Calculated properties

HSEsol gives a (001) slab of TaHfSi [I4/mmm] (14.5 Å thick layer) a DOS within ~0.2 eV of EF of 0.364 states/eV per atom.

r2SCAN meta-GGA predicts that the (100) surface of Zr4Ag3 [I4/mmm] (8.4 Å film) has a DOS within ~0.2 eV of EF of 0.997 states/eV per atom.

v2-sregTM predicts that a (100) slab of Rh2HfY2 [P4/mbm] (10.4 Å thick layer) has a DOS within ~0.2 eV of EF of 1.002 states/eV per atom.

r2SCAN+SOC predicts that Pd6Pt2V [Fmmm] has a DOS within ~0.2 eV of EF of 1.024 states/eV per atom.

HSE06 hybrid DFT gives a film with its surfaces parallel to the (110) planes of CoIr2 (~9 Å thick ({100} of the parent cubic lattice), outermost Co replaced by Rh) a DOS within ~0.2 eV of EF of 0.696 states/eV per atom, a spin polarization near EF of -17.97 % and a maximum spin magnetic moment on a single atom of 2.271 μB.

rev-vdW-DF2 predicts that ZnMg5 [P4/mmm] has a DOS within ~0.2 eV of EF of 0.397 states/eV per atom.

DFT (PBEsol) gives a (001) slab of In3Mg8 [C2/m] (11.1 Å thick layer) a DOS within ~0.2 eV of EF of 0.519 states/eV per atom.

SG4 predicts that AgCu3 [P4/nmm] has a DOS within ~0.2 eV of EF of 0.298 states/eV per atom.